## WMoN2 in Imm2, (100) surface, 4.3 Å film
DFT-PBEsol results
surface formation energy: 2.32 J/m^2

## NiSi, slab model of the (100) surface, around 8 angstroms thick, outermost silicon swapped out for germanium
DFT-PBE results
work function φ: 4.68 eV

## Pd3Zn in No. 194
DFT-PBE results
electronic DOS in a window of about ±0.2 eV centered on the Fermi energy: 1.068 states/eV per atom

## FeCoNi2B2(110) slab in No. 42, thickness t = 3.6 Å
DFT-PBEsol results
average nearest-neighbor distance ⟨d_NN⟩: 1.941 Å
separation of the film's two opposite outermost atomic planes: 2.461 Å
shortest nearest-neighbor distance: 1.822 Å